First-principles data

We ran r2SCAN+U on Mn3WO6 in R-3 (at 300 K) and found that its median mean free path (MFP) of heat-conducting phonons is 16 nm, its median phonon group velocity (heat-carrying modes) is 2.6 km/s and its median lifetime of the phonons responsible for heat conduction is 4.9 ps.
When Sr2RhNbO6 in Fm-3m is calculated with DFT (r2SCAN), the calculated electronic band gap is 1.56 eV.